First-principles data

## TiAgAl3 [P3m1], at 20 GPa
r²SCAN results
average volume per atom: 15.5 Å3/atom

## TiPtSi [P-62m]
r²SCAN results
bulk modulus K: 203 GPa